Calculated properties

According to DD-PBE0 on HSE06 geometries, Ti_Zr-Si_Zr in monoclinic ZrO2 (charge +1, spin 1/2, about C1 symmetry, nucleus: Zr with 7 O at 2.04 to 2.27 Å, 2.24 Å from the atom with the most spin) (remark: a lower, rearranged state exists; the isotropic part is numerically unsure by about 3 MHz; the isotropic part lacks core polarization) has an a_iso(⁹¹Zr) of 5.32 MHz.